Simulation summary

Task: estimate the derived from HSE06, and from the study of self-trapping (r²SCAN, with the carrier's self-interaction removed), with any spin-orbit correction result for CaZnSiO4·H2O [Cc].
Answer: calculated energy gap, corrected for any spin-orbit coupling, minus the depth of the self-trapped hole (STH) state measured from the VBM 3.50 eV